According to HSE06, cubic PbSrInSbO₆ [#216] (same cell size and shape as PbSrBiSbO₆) has a calculated smallest direct gap of 1.877 eV.

At the r2SCAN level, trigonal AlSiO₃ [#162] (+1% axial strain in the [11̄00] direction) shows a calculated smallest direct gap of 6.220 eV.

According to TASK, monoclinic C₈H₄Sb₂ [#14] has a calculated smallest direct gap of 1.031 eV.

At the evGW0@PBEsol level, cubic Cs₂InBiBr₆ [#225] (biaxially strained by +2% in the (001) plane, cell otherwise fixed) shows a calculated smallest direct gap of 1.994 eV.

According to r2SCAN, rhombohedral SnBi₂ZrO₆ [#146] has a calculated smallest direct gap of 2.278 eV.

At the LMBJ level, borazine (BNH₂) (at 2 GPa) shows a calculated smallest direct gap of 6.535 eV.

At the r²SCAN0 level, triclinic CaTi₂O₅ [#2] (same cell size and shape as CaGe₂O₅) shows a calculated smallest direct gap of 5.772 eV and a median energy of the optical transitions of 10.07 eV.

According to HSE06, rhombohedral Cd₄HgSe₂Te₃ [#160] (at 1 GPa) has a calculated smallest direct gap of 0.783 eV.